| crystal | system | functional | remark | change in the ideal tensile strength from the clean boundary's [%] |
|---|---|---|---|---|
| substitutionally Ag-doped Σ5 (310)[001] symmetric tilt GB in fcc Cu | coverage of 1 Ag per 0.20 nm² of grain boundary, strained in tension perpendicular to the boundary at 0 K without Poisson contraction, 40-site bicrystal supercell with a smallest lateral dimension of 3.6 Å and boundaries separated by 12 Å | r2SCAN meta-GGA | not checked against measurements; too small to tell from the scatter between runs | -6.2 |